Simulation summary

rev-vdW-DF2//r2SCAN+rVV10 predicts that butyl(dimethylamino)dimethylsilane adsorbed on bare W(110) (1.13 nm² cell) (remark: this method missed its lab check on desorption; crowded by its periodic images) has a molecular adsorption energy (negative if bound) of -1.41 eV.
optB88-vdW//r2SCAN+rVV10 predicts that pentakis(dimethylamido)tantalum adsorbed on a full inhibitor layer of bis(dimethylamino)dimethylsilane (bound by SiMe2(NMe2)2 → SiC6H17N2* + ½ H2; 1.9 per nm²) on bare Ru(0001) slab (1.57 nm² surface unit cell) (remark: not checked against measurements) has a molecular adsorption energy (negative if bound) of -0.92 eV.
r2SCAN+rVV10 predicts that H2 adsorbed on a full inhibitor layer of hexamethyldisilazane (bound by SiMe3(NHSiMe3) + H* → SiC3H9* + SiC3H11N; 2.8 per nm²) on amorphous SiO2 surface with an OH density of 4.1 nm⁻² (1.45 nm² surface unit cell) (remark: this method missed its lab check on layers' densities and losses; one patch of a glass that a learned potential made; the slab has a lower form) has a molecular adsorption energy (negative if bound) of -0.03 eV.
r2SCAN+rVV10 gives (ethylcyclopentadienyl)(pyrrolyl)ruthenium adsorbed on amorphous Al2O3 surface with an OH density of 7.2 nm⁻² (1.11 nm² surface unit cell) (remark: not checked against measurements; one patch of a glass that a learned potential made; the slab has a lower form) a molecular adsorption energy (negative if bound) of -1.97 eV.
r2SCAN+rVV10 gives bis(ethylcyclopentadienyl)ruthenium adsorbed on a full inhibitor layer of 3-hexyne (bound by hexyne → C6H9* + ½ H2; 3.4 per nm²) on bare Co(0001) slab (1.47 nm² surface unit cell) (remark: not checked against measurements) a molecular adsorption energy (negative if bound) of -0.75 eV.
r2SCAN+rVV10 gives bis(ethylcyclopentadienyl)ruthenium adsorbed on a full inhibitor layer of ethanol (bound by EtOH → C2H5O* + ½ H2; 5.9 per nm²) on bare Mo(110) (1.54 nm² cell) (remark: not checked against measurements) a molecular adsorption energy (negative if bound) of -0.69 eV.
ωB97M-V//r2SCAN+rVV10 gives HfCl4 adsorbed on a full inhibitor layer of pivalic acid (bound by tBuCOOH + NH2* → C5H9O2* + NH3; 3.4 per nm²), less one molecule per cell, on amorphous Si3N4 surface with 4.3 NH2 nm⁻² and 4.3 NH nm⁻² (1.16 nm² surface unit cell) (remark: not checked against measurements; one patch of a glass that a learned potential made; the slab has a lower form) a molecular adsorption energy (negative if bound) of -1.71 eV.
optB88-vdW//r2SCAN+rVV10 gives dicarbonyl(methylcyclopentadienyl)(nitrosyl)molybdenum adsorbed on TiN(111) + 1 ML O (next-layer N sites) + 1/3 ML H (on O) (0.93 nm² surface unit cell) (remark: not checked against measurements) a molecular adsorption energy (negative if bound) of -1.03 eV.
optB88-vdW//r2SCAN+rVV10 predicts that tricarbonyl(1,3-cyclohexadiene)ruthenium adsorbed on (3 NH2 + 1 NH3) per 4 top Al atoms on AlN(0001) (1.00 nm² surface unit cell) (remark: not checked against measurements; the polar slab has an unscreened field) has a molecular adsorption energy (negative if bound) of -0.72 eV.
HSE06-D3(BJ)//r2SCAN+rVV10 gives dimethylbis(methylcyclopentadienyl)hafnium adsorbed on a full inhibitor layer of (dimethylamino)trimethylsilane (bound by SiMe3(NMe2) + H* → SiC3H9* + C2H7N; 2.5 per nm²) on amorphous HfO2 surface with an OH density of 6.7 nm⁻² (1.19 nm² surface unit cell) (remark: not checked against measurements; one patch of a glass that a learned potential made) a molecular adsorption energy (negative if bound) of -0.90 eV.
rev-vdW-DF2//r2SCAN+rVV10 gives HfCl4 adsorbed on (0001)-oriented 4H-SiC whose topmost Si atoms each carry one chemisorbed H (0.98 nm² surface unit cell) (remark: not checked against measurements; on the hexagonally stacked one of this polytype's two terraces) a molecular adsorption energy (negative if bound) of -0.31 eV.
HSE06-D3(BJ)//r2SCAN+rVV10 predicts that MoO2Cl2 adsorbed on a full inhibitor layer of butanethiol (bound by BuSH + OH* → C4H9S* + H2O; 3.1 per nm²) on amorphous Ta2O5 with 4.7 OH per nm² (1.27 nm² cell) (remark: not checked against measurements; includes a rearrangement of the surface; one patch of a glass that a learned potential made; the slab has a lower form) has a molecular adsorption energy (negative if bound) of -1.14 eV.
rev-vdW-DF2//r2SCAN+rVV10 predicts that tricarbonyl(trimethylenemethane)ruthenium adsorbed on a full inhibitor layer of butanethiol (bound by BuSH + OH* → C4H9S* + H2O; 5.6 per nm²) on Cu2O(100) slab with 5.6 bridge-bonded OH per nm² (native Cu oxide model) (1.43 nm² surface unit cell) (remark: not checked against measurements) has a molecular adsorption energy (negative if bound) of -0.32 eV.
r2SCAN+rVV10 gives HfCl4 adsorbed on a full inhibitor layer of bis(dimethylamino)dimethylsilane (bound by SiMe2(NMe2)2 + H* → SiC4H12N* + C2H7N; 1.9 per nm²) on disordered RuO2 layer on Ru(0001), with 3.8 OH per nm² (a model of ruthenium's native oxide) (1.57 nm² surface unit cell) (remark: not checked against measurements; one patch of a glass that a learned potential made) a molecular adsorption energy (negative if bound) of -0.73 eV.
ωB97M-V//r2SCAN+rVV10 gives AsH3 adsorbed on Si0.5Ge0.5(100)-(2×1), with one H on each dimer atom (1.22 nm² cell) (remark: not checked against measurements; one random arrangement of the alloy) a molecular adsorption energy (negative if bound) of -0.30 eV.
r2SCAN+rVV10 gives H2O adsorbed on a full inhibitor layer of aniline (bound by aniline + OH* → C6H6N* + H2O; 2.7 per nm²) on amorphous TiO2 surface with an OH density of 4.1 nm⁻² (1.46 nm² surface unit cell) (remark: this method missed its lab check on layers' densities and losses; one patch of a glass that a learned potential made) a molecular adsorption energy (negative if bound) of -0.74 eV.
rev-vdW-DF2//r2SCAN+rVV10 gives (cyclopentadienyl)tris(dimethylamido)hafnium adsorbed on a full inhibitor layer of trichloro(propyl)silane (bound by Si(nPr)Cl3 → SiC3H7Cl2* + Cl*; 2.0 per nm²), less one molecule per cell, on bare Cu(111) slab (1.48 nm² surface unit cell) (remark: not checked against measurements; the inhibitors move aside, over an unknown barrier) a molecular adsorption energy (negative if bound) of -1.30 eV.